{"formula": "AuCu3-type YTl3", "sg": "Pm-3m", "xc": "WC", "near-Fermi-level density of states (DOS, window half-width ≈ 0.2 eV) [states/eV per atom]": 0.465}
{"formula": "tungsten molybdenum nitride WMoN2", "sg": "P3m1", "case": "+5.4% shear, axes [11-20] and [1-100]", "xc": "PBE", "near-Fermi-level density of states (DOS, window half-width ≈ 0.2 eV) [states/eV per atom]": 0.363, "E_strained − E_unstrained [meV/atom]": 19.67, "shear stress σs [GPa]": 11.13}